DFT results

With hybrid DFT (HSE06), we obtain for Ga on Al's site next to Li on Al's site in wurtzite AlN (P63mc) (charge -1, spin 1/2, about Cs symmetry, nucleus: Al with 4 N at 1.87 to 1.91 Å, 1.88 Å from the atom with the most spin, mean of 2 alike) a ²⁷Al quadrupolar coupling constant of 5.42 MHz, an electric field gradient asymmetry parameter of 0.40, a spin-up minus spin-down electron count in the atom's Voronoi cell of -0.002 electrons, a PAW-sphere s spin population of the atom of -0.003 electrons, an atomic p spin population ρp (PAW sphere) of -0.005 electrons and a d-orbital spin population in the atom's PAW sphere of 0.004 electrons.

Calculations on the La_{Al}–Cl_{O} complex in alpha-aluminum(III) oxide (charge 0, spin 1/2, about C1 symmetry, nucleus: Al with 6 O at 1.85 to 2.11 Å, 2.95 Å from the atom with the most spin) with hybrid DFT (HSE06) (remark: this charge is never the stable one) yield a ²⁷Al quadrupolar coupling constant of 8.04 MHz, an electric field gradient asymmetry parameter of 0.51, a spin-up minus spin-down electron count in the atom's Voronoi cell of 0.197 electrons, a PAW-sphere s spin population of the atom of 0.056 electrons, an atomic p spin population ρp (PAW sphere) of 0.033 electrons and a d-orbital spin population in the atom's PAW sphere of 0.013 electrons.